Computed values

| Formula | Symmetry | System | Method | Remark | Result |
|---|---|---|---|---|---|
| amorphous TiSi2O6 | - | reaction Ti-O + H2O → Ti-OH + H-O of one molecule with one Ti-O bond, at one 1.8 Å bond picked as typical, with the attacked Ti bonded to 5 O, and the leaving O to 1 Si and 1 Ti at an angle of 123° to the bond, at the transition state | r2SCAN+rVV10 | a learned potential made the glass; the attacked bond doesn't fully break; a higher saddle may lie on the way | interatomic distance from the attacked Ti center to the leaving-group O 2.14 Å; Ti–O_mol distance at the attacked Ti 1.93 Å; distance between the attacking molecule's oxygen and the transferring hydrogen 1.66 Å; internuclear distance r from the migrating H to the leaving-group O 1.00 Å |
| adsorbed H atom on NH-precovered Ir(111), NH precoverage 7.8 × 10¹⁴ cm⁻² | - | 1.03 nm² cell | optB88-vdW//rev-vdW-DF2 | the same calculation in rev-vdW-DF2 missed its lab check on clean surfaces | formation energy referenced to gas-phase H$_2$ -0.47 eV; adsorption energy difference from the bare surface (positive if weaker) 0.00 eV |
| bare CoSi2(111), ending in a Si-Co-Si trilayer | - | surface Co atom (bonded to 6 Si, and to O and Mo of the adsorbate; 0.5 Å below the adsorbate-free surface's top heavy atom; one of 2 alike) beside intact adsorbed MoO2Cl2, coverage 0.91 per nm² | PBEsol ΔSCF on r2SCAN+rVV10 geometries | its lab check passed, but had no case like this; partly dissociated, with a bond stretched by over 18%; its calibration, in a metal, may not carry over | Co 2p3/2 core-electron binding energy (CEBE) from E$_F$ on a scale anchored to one measured line 778.53 eV |
| bare Cu(111) | - | surface Cu atom (bonded to 9 Cu, and to P of the adsorbate; 0.1 Å below the adsorbate-free surface's top heavy atom; one of 2 alike) beside reacted PCl3 (split into P (on Cu) and 3 × Cl (on Cu)), coverage 1.14 per nm² | PBEsol ΔSCF on r2SCAN+rVV10 geometries | its lab check passed, but had no case like this; other products may be lower | Cu 2p3/2 core-electron binding energy (CEBE) from E$_F$ on a scale anchored to one measured line 933.02 eV; Cu 2p3/2 relative binding energy (substrate line set to zero) 0.20 eV |
| (0001) face of low quartz (α-SiO$_2$), terminated by geminal silanols at 9.7 per nm² | - | Cl atom (bonded to Al; one of 3 alike) of intact adsorbed AlCl3, coverage 0.70 per nm² | r2SCAN on r2SCAN+rVV10 geometries | - | ground-state Bader charge of Cl -0.80 e; net Bader charge of the core-ionized chlorine atom, core-hole charge included 0.03 e; ΔN$_{Bader}$ of the adsorbate (core-hole state minus ground state, overestimates charge transfer) 0.07; full span of initial-state Cl 2p3/2 XPS shifts within the set of like atoms (highest − lowest) 0.38 eV |
| germanium (Ge) | Fd$\bar{3}$m, no. 227 | Bi solute atom at an Ge lattice site, coherent TB on (111),, charge +1 | r2SCAN (VASP) | - | Q$_{Bader}$(Bi), site nearest the fault plane 0.0 e; distance from Bi on the site closest to the fault plane to its nearest Ge neighbor 2.699 Å; distance of the Bi atom from its nominal position when occupying the site nearest the fault plane 0.01 Å; Bader charge on Bi in the bulk-like region far from the fault 0.0 e; smallest bismuth–germanium separation well away from the fault 2.696 Å; off-center displacement of Bi far from the fault 0.00 Å |
| O⁻ + TaBr$_2$⁺ ion-pair channel of gas-phase TaOBr$_2$ under electron impact | - | - | ωB97M-V//ωB97X-D3(BJ) | not checked against measurements | 0 K thermochemical threshold energy 14.17 eV |
| H_i defect in amorphous In-Ga-Zn oxide, cation ratio In:Ga:Zn = 1:2:1 | - | - | HSE | a learned potential made the glass; probably too shallow; leaves out levels buried in the valence band | σ of the occupied KS level of H over sites, charge -1 0.17 eV |
| TiN(100) (clean surface) | - | reaction RuCp2 → C10H9Ru* + H* (by C-H scission, with the H going to the surface's N; RuCp2 = bis(cyclopentadienyl)ruthenium) at a full inhibitor layer of acetic acid (bound by AcOH → C2H3O2* + ½ H2; 5.6 per nm²), less one molecule per cell,, 1.78 nm² cell | r2SCAN+rVV10 | not checked against measurements | energy of the transition state with respect to the separated reactants 0.73 eV; activation barrier relative to the adsorbed state 1.85 eV; transition-state energy difference between the inhibited and uninhibited surfaces (inhibited − uninhibited, each at its best site) 0.49 eV; ΔE$_r$ for forming the adsorbed products from the non-interacting reactants 0.51 eV |
| cubic BAs | F-43m | Y on B's site, neutral, Y relaxed off the site, like an interstitial beside a vacancy, 1e20 defects/cm³ | HSE06 (partly with r2SCAN force constants) + T-matrix and Boltzmann transport | the same calculation in r2SCAN missed its lab check; from a small supercell, whose images affect the defect strongly | mode-averaged phonon-defect scattering rate at ν = 1.5 THz 1.5 ns⁻¹; mode-averaged phonon-defect scattering rate at ν = 2 THz 8.3 ns⁻¹; mode-averaged phonon-defect scattering rate at ν = 3 THz 140 ns⁻¹; mode-averaged phonon-defect scattering rate at ν = 4 THz 130 ns⁻¹; mode-averaged phonon-defect scattering rate at ν = 6 THz 99 ns⁻¹; mode-averaged phonon-defect scattering rate at ν = 8 THz 100 ns⁻¹ |
| bixbyite indium(III) oxide | - | point defect F$_{\mathrm{i}}$, in its lowest form at each charge | HSE | not checked against measurements | relaxation volume at charge -1, Fermi level at the top of the valence band 6.8 Å3; Ω$_{rel}$ for q = -1 with E$_F$ at the conduction-band minimum 0.9 Å3; dΔE_f/dε for (001) in-plane biaxial strain (positive in tension), q = -1, ε$_F$ = 0 at the VBM -75 meV/%; strain derivative of the defect formation energy for uniaxial stress along [110] (tensile strain positive), charge state -1, E$_F$ at the VBM, minimum over defect orientations -43 meV/%; upper limit over orientations of the formation energy vs. tensile strain slope, uniaxial stress along [110], charge -1, Fermi energy at the valence band edge -7 meV/% |
| clean amorphous InGaZnO$_4$ surface | - | surface O atom (bonded to Ga and Zn; accepting an H bond from N; 0.2 Å below the adsorbate-free surface's top heavy atom) beside intact adsorbed SiMe3(NHSiMe3), coverage 0.86 per nm² | r2SCAN on r2SCAN+rVV10 geometries | one small patch, and a learned potential made the glass; a bond of the surface opens | ground-state Bader charge of O -1.25 e; net Bader charge of the core-ionized oxygen atom, core-hole charge included -0.75 e |
| gas-phase ligand exchange Pt(acac)2 + BH3 → PtH(acac) + BH2OC(CH3)(CHC(CH3)(O)) | - | acac: acetylacetonate | PW6B95-D3(BJ)//ωB97X-D3(BJ) | not checked against measurements | ΔH$_{rxn}$ at 298 K -21.1 kJ/mol |
| anatase titanium dioxide | - | (F$_{\mathrm{O}}$ + V$_{\mathrm{Ti}}$) complex, in its lowest form at each charge | HSE | not checked against measurements | relaxation volume at charge -3, Fermi level at the top of the valence band 3.4 Å3; Ω$_{rel}$ for q = -3 with E$_F$ at the conduction-band minimum 4.1 Å3; dΔE_f/dε for (001) in-plane biaxial strain (positive in tension), q = -3, ε$_F$ = 0 at the VBM -301 meV/%; strain derivative of the defect formation energy for uniaxial stress along [100] (tensile strain positive), charge state -3, E$_F$ at the VBM, minimum over defect orientations -125 meV/%; upper limit over orientations of the formation energy vs. tensile strain slope, uniaxial stress along [100], charge -3, Fermi energy at the valence band edge -113 meV/% |
| niobium phosphide (NbP) | I4$_1$md, no. 109 | freestanding 1.17-nm-thick (100)-oriented thin film, 7 atomic layers | RPBE on rescaled r2SCAN geometries | this method missed its lab check on elements' work functions | work function 4.46 eV |
| m-HfO$_2$(001)/a-SiO$_2$ heterostructure | - | interstitial Hf (charge 0; 1.1 Å into the amorphous SiO2 from the interface; nearest its centre are Hf at 0.0 Å, O at 2.0 Å and O at 2.0 Å) in a stack | PBEsol on HSE06 geometries | atoms' shifts narrowly missed their lab check; one small model of the interface; includes a wider rearrangement of the stack; atoms move off their sites | initial-state contribution to the defect-induced Si 2p binding-energy shift of an atom 3.7 Å from the defect's center -0.48 eV; initial-state contribution to the defect-induced O 1s binding-energy shift of an atom 3.7 Å from the defect's center -0.07 eV; initial-state contribution to the defect-induced O 1s binding-energy shift of an atom 3.8 Å from the defect's center 1.28 eV |
| peroxide defect formed by hole self-trapping (charge state +2) in amorphous In-Ga-Zn-O (In:Ga:Zn = 2:1:2) | - | on atoms within a few Å of an O site at the top of the valence band, originally bonded to Zn at 1.85 Å, Zn at 1.90 Å, In at 2.11 Å, Fermi level at the conduction band minimum, against the perfect film | HISS | a learned potential made the glass; not checked against measurements, and a related check on crystals missed; one site in one model | formation energy of the defect in the +2 charge state 3.35 eV |
| gaseous SnF2Cl | - | name: chlorodifluorotin | ωB97M-V//ωB97X-D3(BJ) | - | energy change of the cation on relaxation from the neutral geometry -1.04 eV; E(anion, optimized) − E(anion, neutral geometry) -0.69 eV |
| tantalum nitride (TaN) | P$\bar{6}$m2, no. 187 | freestanding 2.16-nm-thick (0001)-oriented thin film, 15 atomic layers, both faces Ta-terminated, 300 K, current along [11-20] | PBEsol on rescaled r2SCAN geometries | not checked against measurements; functionals differ widely on its moments | ballistic conductance per unit width for a Fermi level shift of -0.2 eV 11.2 G₀/nm; ballistic conductance per unit width for a Fermi level shift of -0.1 eV 10.7 G₀/nm; ballistic conductance per unit width for a Fermi level shift of +0.1 eV 7.57 G₀/nm; ballistic conductance per unit width for a Fermi level shift of +0.2 eV 6.32 G₀/nm |
| PbTa$_3$S$_6$ | P6$_3$/mcm, no. 193 | r2SCAN structure | HSE06 + Boltzmann transport with a constant relaxation time | the same calculation in r2SCAN missed its lab check on Hall coefficients for a constant mean free path; so anisotropic that a polycrystal's value can lie far from the mean | ordinary Hall coefficient R$_0$ at 295 K in a weak field parallel to a (negative for electron-like carriers) 6.85 ×10⁻¹⁰ m³/C; ordinary Hall coefficient R$_0$ in the low-field limit (T = 295 K, H ∥ c, negative for electrons) 14.9 ×10⁻¹⁰ m³/C; ordinary R$_H$ at 295 K (low-field limit, directional average, negative if electron-like) 9.54 ×10⁻¹⁰ m³/C |
| cleavage of hydrogen from surface-bound CH$_2$CC, with CHCC and H both staying adsorbed, on tetragonal MoSi$_2$(112) terminated by silicon | - | - | harmonic transition-state theory on r2SCAN+rVV10//rev-vdW-DF2 | the same calculation in rev-vdW-DF2 missed its lab check on barriers | log10 of the forward rate constant in s⁻¹ at 200 °C 4.3; log10 of the forward rate constant in s⁻¹ at 300 °C 5.8; log10 of the forward rate constant in s⁻¹ at 400 °C 6.9; log10 of the reverse rate constant in s⁻¹ at 300 °C, per site at unit coverages 0.8 |
| gas-phase reaction ZrEt4 + HF → ZrEt3F + C2H6 | - | - | r2SCAN-D4//PBE0-D3(BJ) | not checked against measurements | enthalpy of reaction at 298 K -251.7 kJ/mol |
| Cu3Au-type ZrIr$_3$ | - | - | PBEsol + Boltzmann transport | the same calculation in r2SCAN missed its lab check | phonon-limited electron mean free path at 295 K, calculated as ρλ divided by the phonon-limited resistivity 8.03 nm; current-weighted electron mean free path at 295 K 10.6 nm |
| Pd on S's site in free-standing monolayer 2H-MoS2 | - | - | rev-vdW-DF2 | such values missed their lab check | charge-state transition level (0/-1) referenced to the VBM 1.87 eV; charge-state transition level (0/-1) under the CBM -0.14 eV; charge-state transition energy E(0/-1) on the absolute vacuum scale -4.29 eV |